{"compound": "Al6 Hf1 Mg1 N8", "space_group": "No. 12", "system": "O-for-N substitution (site 2 of 4), on 1 of 16 sublattice sites", "method": "HSE", "remark": "doubtful: it includes the strain energy of another functional's geometry", "substitution energy [eV]": -1.81}
{"compound": "Ag5 Au1 Zn6", "space_group": "No. 12", "method": "PET-MAD-S 1.6 (machine-learned potential)", "remark": "doubtful", "atomic volume [A^3/atom]": 15.6}
{"compound": "Hf3Ru2Ni", "space_group": "P4/mmm", "system": "(110) surface, 4.5 Å film", "method": "GGA-PBEsol", "work function Φ [eV]": 4.05}
{"compound": "N2 Sc1 Y1", "space_group": "No. 5", "system": "neutral N vacancy defect (site 1 of 3), 36-atom host supercell, chemical potentials taken from the elemental phases", "method": "HSE", "remark": "doubtful: it includes the strain energy of another functional's geometry", "E_f [eV]": 3.57}
{"compound": "ordered PbSe0.5Te0.5", "space_group": "No. 59", "system": "neutral F interstitial, 32-atom host supercell, chemical potentials taken from the elemental phases", "method": "HSE", "remark": "doubtful: it includes the strain energy of another functional's geometry", "E_f [eV]": -1.88}
{"compound": "D03 Fe3Ga", "space_group": "Fm-3m", "system": "Mg substituting for Fe (next to 8 Fe), 1 in 24", "method": "r²SCAN", "electronic DOS in a window of about ±0.4 eV centered on the Fermi energy [states/eV per atom]": 0.759, "near-EF spin polarization [%]": -56.32, "total spin moment ms of the cell [μB]": 58.86, "maximum spin magnetic moment on a single atom [μB]": 2.755}
{"compound": "β-sodium metagallate", "system": "(010) surface, 3.6 Å thick layer", "method": "BEEF-vdW", "valence band maximum below the vacuum level [eV]": 5.64}
{"compound": "copper palladium nitride", "space_group": "No. 221", "system": "Pt-for-Pd substitution, on 1 of 8 sublattice sites", "method": "r²SCAN", "lattice constant a [Å]": 3.844, "⟨d⟩ from the doped site to its 12 NNs [Å]": 2.707, "volume change per atom [%]": 0.050}
{"compound": "Pt2 Ta1", "space_group": "No. 71", "system": "(001) surface, 12.7 Å thick layer", "method": "HSE", "calculated Eg [eV]": 0.00}
{"compound": "bismuth indate", "space_group": "No. 161", "system": "(11-20) surface, 11.7 Å thick layer", "method": "HISS+SOC", "valence band maximum below the vacuum level [eV]": 7.25}
{"compound": "Al1 Ba1 Cu1 Zn1", "space_group": "No. 160", "system": "neutral Cu vacancy defect, 32-atom host supercell, chemical potentials taken from the elemental phases", "method": "r²SCAN", "E_f [eV]": 0.79}
{"compound": "Ge3 Y2 Zn6", "space_group": "No. 189", "method": "r2SCAN+rVV10", "electronic DOS in a window of about ±0.4 eV centered on the Fermi energy [states/eV per atom]": 0.160}